a mean-field microkinetic model on rev-vdW-DF2 (worse than guessing on published processes) gives thermal ALD of Al3Ti on Al-terminated Al3Ti(110) from TiF4, then Al(C2H5)3 (doses: 10 Pa for 2 s then 100 Pa for 10 s, with 5 s purges) (remark: this model missed its lab check; saturation is unsure, as dense layers rebuild the surface; self-limited growth, with solid TiC favoured; the outcome rests on a by-product's vapour pressure, which is very unsure) a net Al growth per cycle (300 °C) of 0.76 atoms/nm² and a net Ti growth per cycle (300 °C) of 0.37 atoms/nm².

a mean-field microkinetic model on optB88-vdW//rev-vdW-DF2 (worse than guessing on published processes) gives thermal ALD of CuAl2 on Al-terminated θ-CuAl2(001) from Cu(P(CH3)3)Cp, then AlH(CH3)2 (doses: 10 Pa for 2 s then 100 Pa for 10 s, with 5 s purges) (remark: this model missed its lab check; the precursor already loosens a ligand as it lands; the model has no sink for the precursor's carbon, so any that stays limits growth; saturation is unsure, as dense layers rebuild the surface; the cycles deposit an excess of the co-reactant's metal, off the film's composition, with solid C favoured; the amount may depend on the film's assumed reach; the co-reactant alone keeps depositing its own metal) a net Al growth per cycle (200 °C) of 5300 atoms/nm² and a net Cu growth per cycle (200 °C) of 27 atoms/nm².